Ba2O10P2U [C2/m], (20-1) surface, terminated by Ba over O, from the bulk band edges by DFT-r2SCAN -> ionization potential 5.6 eV
BaMgMnF7 [P21/c], (010) surface, ending in F over F (out of 3 F), 2 F (out of 3 F) and Mg, from the bulk band edges by r2SCAN+U -> ionization potential 8.2 eV
AlCl4Cs [Pnma], (001) surface, terminated by Cl over Cl and CsCl2, from the bulk band edges by r2SCAN+rVV10 -> ionization potential 8.1 eV
O10Sn3Sr4 [I4/mmm], (100) surface, terminated by O10Sn3Sr4 over O10Sn3Sr4, from the bulk band edges by DFT-r2SCAN -> ionization potential 5.0 eV